Computed values

At the r²SCAN level, Cr diffusing by the vacancy mechanism in Nb$_{2}$N in P$\bar{3}$1m, #162 (on Nb's site, paired with a vacancy of Nb) shows a chromium Bader net charge in the minimum-energy state of 0.67 e, a magnetic moment of the chromium atom in the minimum-energy configuration of 2.45 μB, a relaxation volume in the lowest-energy state of -7.6 Å³ and a closest Cr-N contact in the lowest-energy structure of 2.07 Å.
According to r²SCAN, interstitial Cr diffusion in RhSi in Pnma, #62 (axes b < a < c) has a chromium Bader net charge in the minimum-energy state of 0.60 e, a magnetic moment of the chromium atom in the minimum-energy configuration of 2.15 μB, a relaxation volume in the lowest-energy state of 17.4 Å³, a closest Cr-Si contact in the lowest-energy structure of 2.23 Å and a closest Cr-Rh contact in the lowest-energy structure of 2.46 Å.
According to r²SCAN, $\mathrm{Cr_{i}}$ in HfN in Fm$\bar{3}$m, #225 has a QTAIM atomic charge q(Cr) of 0.46 e, a Cr magnetic moment of 0 μB, an Ω$_{rel}$ of 18.5 Å³, a nearest Cr–N separation of 1.94 Å and a nearest Cr–Hf separation of 2.09 Å.
According to r²SCAN, $\mathrm{Cr_{i}}$ in NbC in Fm$\bar{3}$m, #225 has a QTAIM atomic charge q(Cr) of 0.81 e, a Cr magnetic moment of 0.7 μB, an Ω$_{rel}$ of 17.9 Å³, a nearest Cr–C separation of 1.92 Å and a nearest Cr–Nb separation of 2.33 Å.
According to r²SCAN, interstitial Cr diffusion in MoN in Pnma, #62 (axes b < c < a) has a Bader atomic charge of chromium in the transition-state configuration of 0.90 e, a Cr magnetic moment at the saddle point of 0 μB, a saddle-point relaxation volume of 17.8 Å³, a d$_{min}$(Cr-N) at the TS of 1.86 Å and a d$_{min}$(Cr-Mo) at the TS of 1.94 Å.